| formula | symmetry | case | theory | result |
|---|---|---|---|---|
| Fe3Cu3Al2 | R-3m | - | EAM (force field) | shear modulus (Hill average) 50.56 GPa; Young's modulus (Hill average) 134.2 GPa; elastic constant C11 217.2 GPa; elastic constant C12 96.30 GPa; elastic constant C13 76.32 GPa; elastic constant C33 228.2 GPa |
| Sn2GeSiO8 | Pm | - | SevenNet-0 (machine-learned potential) | volume 10.7 Å³/atom |
| Heusler NbNi2Al | - | Mo_Nb defect, 1 of 8 replaced | WC | density of states within about 0.4 eV of the Fermi level 0.700 states/eV per atom |
| hexagonal gallium(III) phosphide | - | Si_Ga defect, 1-in-18 doping, with -0.75% equibiaxial strain parallel to (0001) | PET-OMAD-S+D3(BJ) (machine-learned potential) | substitution energy 0.24 eV |